{"compound": "CaInTe2", "space_group": "P-3m1", "method": "r2SCAN", "plasma frequency along the a axis [eV]": 2.51, "b-axis plasma frequency [eV]": 2.51, "ωp,c [eV]": 0.23}
{"compound": "Cs2BiVO6", "space_group": "Pnma", "method": "r2SCAN", "mass per unit volume [g/cc]": 5.13, "decomposition energy (negative if stable) [meV atom⁻¹]": 8, "cohesive energy of the solid [eV/atom]": 4.45}
{"compound": "La2GaN3", "space_group": "Cmc21", "method": "r2SCAN", "E_form [eV/atom]": -1.17}
{"compound": "Ca2O2Cl2", "space_group": "P-3m1", "method": "HSE06", "calculated bandgap [eV]": 5.55}
{"compound": "VTaO5", "space_group": "Pnma", "method": "r²SCAN+U", "electronic dielectric constant": 4.82}
{"compound": "Be6Ni2Si (213) surface", "space_group": "I41/amd", "system": "NSP calculation", "method": "r2SCAN", "specific surface energy [J/m2]": 2.19}
{"compound": "Sn3Mg", "space_group": "Pm-3m", "method": "r2SCAN", "majority-minus-minority spin polarisation of the current [%]": 0.00, "minimum directional plasma frequency [eV]": 7.28, "free-carrier plasma frequency along the direction where it is highest [eV]": 7.28, "ρλ [10⁻¹⁶ Ω m²]": 12.0, "resistivity–mean free path product along the most favorable axis [10⁻¹⁶ Ω m²]": 12.0, "resistivity × electron MFP, worst axis [10⁻¹⁶ Ω m²]": 12.0}
{"compound": "Hf4C3Br2", "space_group": "P-3m1", "method": "r2SCAN", "magnetic moment [μ_B/atom]": 0.00}